First-principles data

TiWSi$_{2}$C$_{4}$ in P3m1, no. 156, tin substituting for silicon (Sn$_{\mathrm{Si}}$) (site 2 of 2), Sn doping level: 25% | PBEsol | density of states within about 0.4 eV of the Fermi level: 0.278 states/eV per atom
Ti4Hf3C3N4 in I4mm, O substituting for N (site 2 of 4), 25% O | r2SCAN+SOC | density of states within about 0.4 eV of the Fermi level: 0.333 states/eV per atom